DFT results

Q: What does r²SCAN+rVV10 give for an inhibitor layer of aniline (bound by aniline + Cl* → C6H6N* + HCl) on Cl-terminated α-cristobalite SiO₂(101) (4.9 Cl/nm²) (A = 1.63 nm², θ = 0.6 molecules nm⁻²) (remark: this layer may not form)?
A: The slab HOMO energy vs. vacuum is -5.58 eV and the lowest unoccupied level of the slab relative to vacuum is -1.67 eV.

Q: What does PBEsol ΔSCF on r²SCAN geometries give for an As substitutional neighboring N in an interstitial position in Si (charge 0, atom: As with 4 Si at 2.38 to 2.76 Å, part of the defect) (remark: such values missed their lab check; one k-point can split like atoms by about 0.3 eV)?
A: The As 3d core-level shift with respect to As_Si in the +1 charge state is -0.95 eV.

Q: What does r²SCAN-D4/SMD//B3LYP-D4 give for the aqueous cleavage of the Ge-O bond of GeH2(GeH3)-OH (a cluster model of germanium) by F⁻ (1 M etchant, 3 more waters treated explicitly, associative channel, distinct from the lowest-lying path found) (remark: this method missed its lab check; rough, as a constrained structure stands in for a saddle)?
A: The Gibbs energy of activation at 25 °C taken as the largest increase from the reactants or any preceding minimum is 82.1 kJ/mol.

Q: What does r²SCAN+rVV10 give for the reaction Mg-O + H2O → Mg-OH + H-O of one molecule with one Mg-O bond in non-crystalline CaMgSi₂O₆ (at one 1.91 Å bond picked as typical, with the attacked Mg bonded to 4 O, and the leaving O to 1 Si, 1 Mg and 1 Ca at angles of 98° and 142° to the bond, with the molecule beside it, before it reacts) (remark: a learned potential made the glass; other bonds change too)?
A: The net charge on the attacked Mg by Bader partitioning is 1.68 e, the QTAIM charge of the leaving O atom is -1.60 e, the Bader charge of the molecule-derived O is -1.37 e and the Bader effective charge of the H atom that undergoes transfer is 0.63 e.

Q: What does TASK on r²SCAN geometries give for Sb-substituted beta-Ga₂O₃ (C2/m, Ga-site fraction 1.67%, dopant concentration 6.3×10²⁰ cm⁻³) (charge-neutral periodic doping, site bonded to 6 oxygen atoms, cell fixed to the undoped r2SCAN lattice, dopant site symmetry m, no spin-orbit interaction) (remark: not checked against measurements; another form is close in energy, and other methods may prefer it; one dopant per cell can't show mixed charge states)?
A: The free carriers per dopant in the host bands is 0.00.

Q: What does r²SCAN give for Sr on Sn's site in Zn2SnO4 (P4122) (remark: this charge state isn't settled)?
A: The Sr–O nearest-neighbour bond length for charge +1 is 2.25 Å and the Δr(Sr) from the lattice site, q = +1 is 0.71 Å.

Q: What does HSE06 ΔSCF give for an In atom (bonded to 5 O at 2.08 to 2.18 Å; 2.6 Å from the defect's centre; 4.5 Å into the amorphous InGaZnO4 from the interface) at an O vacancy (charge 0; 5.2 Å into the amorphous InGaZnO4 from the interface) in a stack of amorphous HfO₂/amorphous InGaZnO₄ heterostructure (remark: atoms' shifts narrowly missed their lab check; one small model of the interface)?
A: The XPS binding-energy shift of In 3d from the same atom's defect-free value is 0.25 eV.

Task: estimate the scalar-relativistic r²SCAN result for an isolated Si⁰–Ag⁰ atom pair (lowest-energy spin-unrestricted solution found).
Answer: expectation value of S² at a separation of 1.1 Å 3.76, expectation value of S² at a separation of 1.2 Å 3.76, expectation value of S² at a separation of 1.3 Å 3.76, expectation value of S² at a separation of 1.4 Å 3.76, expectation value of S² at a separation of 1.5 Å 3.76 and expectation value of S² at a separation of 1.6 Å 0.76